Computed values

formula  space group  theory  remark  formation energy [eV atom⁻¹]
monoclinic W2Ru2Cu3Ni  Cm, No. 8  HSE06  doubtful: it includes the strain energy of another functional's geometry  0.3
tetragonal Ti4PdCu  I422, No. 97  revTPSS  doubtful: it includes the strain energy of another functional's geometry  -0.1
tetragonal RbF5  I4_1/amd, No. 141  optB88-vdW  -  -1.2
trigonal Be3Zn3Se4Te2  P3m1, No. 156  PBEsol  -  -0.5